DFT results

formula & symmetry & case & theory & result \\
\hline
SnBiPS6 & R3 & - & LDA & calculated direct gap Eg,dir 0.756 eV \\
AgScCa2S4 & P2/m & +2.4% strain along the [100] axis, no transverse cell relaxation & HSE06 & calculated direct gap Eg,dir 2.089 eV; hole effective mass (harmonic mean over directions) 0.580 m_0; strain energy 4.258 meV atom⁻¹; uniaxial stress (tension positive) 2.802 GPa \\